According to SCAN, a (110)-oriented Al$_{2}$GeTe surface (space group I$\bar{4}$2d, no. 122) (slab thickness = 6.3 Å) (remark: doubtful: it includes the strain energy of another functional's geometry) has a surface energy of 0.74 J/m2.
At the vdW-DF level, a (10$\bar{1}$0)-oriented Y$_{3}$Ag$_{3}$Si$_{2}$Ge surface (space group P$\bar{6}$2m, no. 189) (slab thickness = 12.1 Å) (remark: doubtful: it includes the strain energy of another functional's geometry) shows a surface energy of 1.45 J/m2.
According to MACE-MPA-0 (machine-learned potential), the (100) surface of terbium titanium silicide (TbTiSi) (space group P4/nmm, no. 129) (slab thickness = 6.0 Å) has a surface energy of 1.46 J/m2.
At the PBEsol+D3(BJ) level, the (010) surface of MgHg2Te3 (space group Cc) (13.7 Å film) (remark: doubtful: it includes the strain energy of another functional's geometry) shows a surface energy of 0.50 J/m2.
According to PBEsol, the (10-11) surface of Zr2N2Se (space group P63/mmc) (6.1 Å film) has a surface energy of 1.60 J/m2.
According to PBEsol, a (010)-oriented GaAl$_{4}$PAs$_{4}$ surface (space group Imm2, no. 44) (slab thickness = 10.0 Å) has a surface energy of 0.83 J/m2.
According to r2SCAN+D3(BJ)+SOC, a (11$\bar{2}$0)-oriented ordered InP$_{0.75}$Sb$_{0.25}$ surface (space group R3m, no. 160) (slab thickness = 10.7 Å) has a surface energy of 0.67 J/m2.
At the PBEsol level, the (100) surface of Zr2Co2Al (space group Immm) (8.0 Å film) shows a surface energy of 2.14 J/m2.
At the HSE06 level, the (010) surface of PdNiAu2Sn6 (space group P21/c) (6.4 Å film) (remark: doubtful: it includes the strain energy of another functional's geometry) shows a surface energy of 0.56 J/m2.
According to r2SCAN+SOC, the (10$\bar{1}$0) surface of titanium germanide (Ti$_{2}$Ge) (space group P$\bar{6}$2m, no. 189) (slab thickness = 11.9 Å) (remark: doubtful: it includes the strain energy of another functional's geometry) has a surface energy of 2.28 J/m2.
According to HSE06, a (101)-oriented platinum silicide surface (space group I4/mcm, no. 140) (slab thickness = 8.0 Å) (remark: doubtful: it includes the strain energy of another functional's geometry) has a surface energy of 1.59 J/m2.
According to PBEsol, the (111) surface of titanium telluride (Ti$_{3}$Te) (space group Pm$\bar{3}$m, no. 221) (slab thickness = 9.4 Å) has a surface energy of 1.36 J/m2.